Calculated properties

| crystal | space group | system | functional | work function φ [eV] |
|---|---|---|---|---|
| NdCu2Sn2 | C2/m | (40-1) surface | r²SCAN+rVV10 | 4.11 |
| TiV$_4$W (40-1) | C2/m | - | DFT (r2SCAN) | 3.74 |
| NbGaGe (010) | Cmcm | - | DFT (r2SCAN) | 4.22 |
| Chevrel phase InMo$_6$Se$_8$ (01-12) | - | - | DFT (r2SCAN) | 5.26 |
| Zr$_3$AuS (130) | Cmcm | - | r²SCAN+rVV10 | 3.90 |
| V$_3$Co (211) | Pm-3n | no spin | DFT (r2SCAN) | 4.17 |
| Zr$_3$Tc$_2$Tl (0001) | P-3m1 | - | DFT (r2SCAN) | 4.02 |
| Pt5SnP | P4/mmm | (113) surface | DFT (r2SCAN) | 5.20 |
| VFe$_4$ (013) | Fmmm | - | DFT (r2SCAN) | 3.86 |
| Hf$_4$SnN$_3$ (0001) | P6$_3$/mmc | - | DFT (r2SCAN) | 4.84 |
| Zr$_3$Ge (210) | P4$_2$/n | - | r²SCAN+rVV10 | 3.48 |
| ZnGa (021) | Cmcm | - | DFT (r2SCAN) | 4.20 |
| Hf2Ni2Pd | P4/mbm | (100) surface, no spin | DFT (r2SCAN) | 4.30 |
| L12 Pd3Au | Pm-3m | (110) surface | DFT (r2SCAN) | 4.95 |
| Zr2Si | I4/mcm | (312) surface | DFT (r2SCAN) | 3.69 |
| Pt$_2$InSn (11-20) | P6$_3$/mmc | - | DFT (r2SCAN) | 4.62 |